* Ba3As [R-3m]: r²SCAN a-axis length 4.720 Å, c-axis lattice parameter 36.44 Å, density 3.449 g cm⁻³, average nearest-neighbor distance ⟨d_NN⟩ 3.609 Å, minimum distance between any two atoms 3.239 Å
* Au4Ga3Sn3 [P3m1]: r²SCAN a-axis length 4.369 Å, c-axis lattice parameter 13.00 Å
* LuNbO4 [C2/m]: HSE a-axis length 13.29 Å, length of lattice vector b 3.946 Å, c-axis lattice parameter 7.044 Å, density 6.222 g cm⁻³, average nearest-neighbor distance ⟨d_NN⟩ 1.953 Å, lattice angle β of the conventional cell 106.5 degrees
* Yb3Si5 [P31m], Zn substituting for Si (3-fold site), 1 in 15: r²SCAN a-axis length 6.569 Å, c-axis lattice parameter 4.189 Å, average distance from the dopant site to its 3 nearest neighbors 2.437 Å, ΔV/V (per-atom volumes) -0.868 %
* LaCO [C2/m], As substituting for C, 1 in 8: GGA-PBEsol a-axis length 7.059 Å, length of lattice vector b 3.973 Å, c-axis lattice parameter 7.426 Å, mean distance between the dopant and the closest atom 1.751 Å, ΔV/V (per-atom volumes) 3.094 %
* copper(II) aluminate (CuAl2O4) [I4_1/amd]: GGA-PBEsol a-axis length 5.713 Å, c-axis lattice parameter 8.079 Å
* GaAl7As4Sb4 [R3m], tin-on-antimony substitution (site 2 of 4), sublattice concentration 1/12: r²SCAN a-axis length 4.177 Å, c-axis lattice parameter 82.64 Å, average distance from the dopant site to its 4 nearest neighbors 2.610 Å, ΔV/V (per-atom volumes) -0.017 %
* ZrTa3C4 [R-3m]: r²SCAN a-axis length 3.196 Å, c-axis lattice parameter 31.38 Å
* MgCd2HgTe4 [Pm], sulfur-on-tellurium substitution (next to 1 Cd, 2 Hg and 1 Mg), sublattice concentration 1/16: r²SCAN a-axis length 7.917 Å, length of lattice vector b 4.617 Å, c-axis lattice parameter 7.931 Å, average distance from the dopant site to its 4 nearest neighbors 2.597 Å, ΔV/V (per-atom volumes) -2.007 %
* Mg2Ir5B2Ge [P4/mbm], C substituting for B, 1 in 8: r²SCAN a-axis length 9.407 Å, c-axis lattice parameter 2.918 Å, average distance from the dopant site to its 6 nearest neighbors 2.154 Å, ΔV/V (per-atom volumes) -0.082 %
* D022 vanadium trialuminide, cobalt-on-vanadium substitution, sublattice concentration 1/9: r²SCAN a-axis length 3.750 Å, c-axis lattice parameter 8.165 Å, average distance from the dopant site to its 12 nearest neighbors 2.710 Å, ΔV/V (per-atom volumes) -0.629 %
* Au3Ga2Al, slab model of the (001) surface, ~10 Å slab cut parallel to the {001} planes of the tetragonal parent structure: GGA-PBEsol a-axis length 3.715 Å, length of lattice vector b 10.39 Å, average nearest-neighbor distance ⟨d_NN⟩ 2.563 Å, separation of the outermost nuclei along the surface normal 8.501 Å
* SrH2PbO2Br2 [Cm], nitrogen-on-oxygen substitution (2-fold site), sublattice concentration 1/16: HSE a-axis length 11.63 Å, length of lattice vector b 4.090 Å, c-axis lattice parameter 7.578 Å, mean distance between the dopant and the closest atom 1.023 Å, ΔV/V (per-atom volumes) 0.121 %
* Y3Pd2Cd4 [C2/m]: r²SCAN a-axis length 13.64 Å, length of lattice vector b 3.994 Å, c-axis lattice parameter 9.257 Å, density 7.493 g cm⁻³, average nearest-neighbor distance ⟨d_NN⟩ 2.851 Å, lattice angle β of the conventional cell 125.3 degrees
* TiSnS3Se [P3m1], bismuth-on-sulfur substitution (site 6 of 6), 16.7% Bi doping: r²SCAN+D3(BJ) a-axis length 3.592 Å, c-axis lattice parameter 24.71 Å, average distance from the dopant site to its 3 nearest neighbors 3.045 Å, ΔV/V (per-atom volumes) 4.340 %
* ZrGa2Al [I-4m2]: r²SCAN a-axis length 3.888 Å, c-axis lattice parameter 9.139 Å, density 6.196 g cm⁻³, average nearest-neighbor distance ⟨d_NN⟩ 2.749 Å, minimum distance between any two atoms 2.749 Å